r²SCAN ΔSCF on r²SCAN+rVV10 geometries predicts that a surface Hf atom (bonded to 6 O, and to O of the adsorbate; 1.7 Å below the adsorbate-free surface's top heavy atom) beside adsorbed atomic O on monoclinic HfO$_{2}$($\bar{1}$11) hydroxylated to 2.3 bridged and 2.3 terminal OH groups/nm² (adsorbed at a surface density of 0.76 × 10¹⁴ per cm²) (remark: its lab check passed, but had no case like this; less sure for a transition metal in a compound) has a Hf 4f7/2 binding energy shift relative to the substrate peak of 0.06 eV, an initial-state Hf 4f7/2 chemical shift referenced to the substrate signal of -0.12 eV and a screening component of the substrate-referenced hafnium 4f7/2 binding-energy shift of 0.18 eV.